Q: What does B3LYP-D4/C-PCM give for the second transition state in the aqueous oxidation of the Si-H bond of SiH2F-H by peracetic acid (3 further explicit waters, etchant at 1 mol/L, multistep oxidation; at this point: H-O forms, Si-H breaks, O-O breaks and H transfer)?
A: The Si-H distance (bond to the leaving group) is 1.583 Å and the magnitude of the imaginary frequency is 564 cm-1.

Task: estimate the ωB97X-D3(BJ) result for gaseous SiH2Ph (name: dihydrido(phenyl)silicon).
Answer: Si-H distance (center to ligand) 1.489 Å, Si-C distance (center to ligand) 1.853 Å, C-Si-H angle 111 degrees and H-Si-H angle 111 degrees

Q: What does B3LYP-D4/C-PCM give for the first transition state in the aqueous oxidation of the Si-H bond of Si(SiH3)F2-H (a cluster model of silicon) by H2O2 (3 further explicit waters, etchant at 1 mol/L, multistep oxidation; at this point: Si-O forms and H transfer)?
A: The Si-H distance (bond to the leaving group) is 1.475 Å, the magnitude of the imaginary frequency is 496 cm-1, the Si-O distance (forming bond) is 1.941 Å and the angle between the forming bond and the bond to the leaving group is 86 degrees.

Task: estimate the PBE0-D3(BJ) result for gaseous SiH3Br.
Answer: Si-H distance (centre to ligand) 1.480 Å, Si-Br distance (centre to ligand) 2.217 Å, intrinsic atomic orbital charge on the central Si 0.62 e and Bader charge on the central Si 2.69 e

Q: What does ωB97X-D3(BJ) give for gaseous SiH2(NiPr2) (name: (diisopropylamido)dihydridosilicon)?
A: The Si-H distance (center to ligand) is 1.496 Å, the Si-N distance is 1.722 Å, the H-Si-H angle is 110 degrees, the smallest H-Si-N angle is 107 degrees and the largest H-Si-N angle is 109 degrees.